Computed values

DFT-PBEsol run on tetragonal magnesium bismuth oxide (Mg2BiO4) (I4_1/amd), neutral vacant Bi site (Va_Bi), 28-atom cell finished: density of states within about 0.4 eV of the Fermi energy = 0.328 states/eV per atom
mBEEF run on rhombohedral intermetallic Ti3Co4Cu (R-3m), neutral vacant Co site (Va_Co) (next to 6 Co, 1 Cu and 7 Ti), 32-atom cell finished: density of states within about 0.4 eV of the Fermi energy = 0.620 states/eV per atom